DFT results

clean Cu(111) vs. amorphous SiO₂ with 4.1 OH/nm², initial uptake of HfI4 after the inhibitor acetic acid (100 Pa; a layer with a one-molecule gap in each cell wherever it stays), gas-phase precursor at a pressure of 10 Pa
functional: transition-state theory on r²SCAN+rVV10 (no better than guessing on published processes)
remark: this method missed its lab check on sticking probabilities; first steps on ideal surfaces, not a film's selectivity; one patch of a glass that a learned potential made; the reference surface relaxed to a lower form; the slab has a lower form; this approach missed its lab check on selectivity; uptake on Cu(111) is rough; uptake on SiO2 may be too high
log10[uptake rate on Cu(111) / uptake rate on SiO₂] at 150 °C: -3.4
log10[uptake rate on Cu(111) / uptake rate on SiO₂] at 250 °C: -3.4